DFT results

Formula  Symmetry  Case  Theory  Remark  Result
Co2 Si2 Zr1  #139  -1.5% biaxial strain in the (100) plane  PBEsol+DMFT  -  long-time d-shell moment in the paramagnet (maximum over sites) 0.139 μ_B; maximum instantaneous local moment of a d shell 1.347 μ_B; QP mass enhancement 1.244
Cr2 O5 Pb1  #11  -  PBEsol+DMFT  not the ground state  long-time d-shell moment in the paramagnet (maximum over sites) 1.895 μ_B; maximum instantaneous local moment of a d shell 2.286 μ_B